[r²SCAN+rVV10] orthorhombic TaBa3P4 in Pnma: average net Bader charge per Ba atom = 1.33 e, average net Bader charge per Ta atom = 1.43 e, average net Bader charge per P atom = -1.36 e
[r²SCAN+rVV10] NaTl5Cl6 in C2/m: average net Bader charge per Na atom = 0.89 e, average net Bader charge per Tl atom = 0.72 e, average net Bader charge per Cl atom = -0.75 e
[r²SCAN] cubic IrRuCr4 in F-43m: average net Bader charge per Cr atom = 0.43 e, average net Bader charge per Ru atom = -0.54 e, average net Bader charge per Ir atom = -1.18 e
[r²SCAN] Ti4AgGa5 in P4/mmm: average net Bader charge per Ti atom = 0.95 e, average net Bader charge per Ag atom = -0.19 e, average net Bader charge per Ga atom = -0.73 e